Calculated properties

HSE06 gives Pt_Al in w-AlN (charge +2, spin 1/2, about Cs symmetry, nucleus: Al with 4 N at 1.87 to 1.96 Å, 3.25 Å from the atom with the most spin, mean of 2 alike) (remark: the isotropic part lacks core polarization) a smallest-magnitude principal value of the ²⁷Al hyperfine tensor of 3.93 MHz, an intermediate-magnitude principal value of the ²⁷Al hyperfine tensor of 4.45 MHz and a largest-magnitude principal component of A(²⁷Al) of 6.44 MHz.
HSE06 predicts that the Hf_Al-V_Al complex in alpha-Al₂O₃ (charge -3, spin 1/2, about C1 symmetry, nucleus: Al with 6 O at 1.85 to 2.01 Å, 3.62 Å from the atom with the most spin) (remark: the isotropic part lacks core polarization) has a smallest-magnitude principal value of the ²⁷Al hyperfine tensor of 28.7 MHz, an intermediate-magnitude principal value of the ²⁷Al hyperfine tensor of 28.9 MHz and a largest-magnitude principal component of A(²⁷Al) of 33.3 MHz.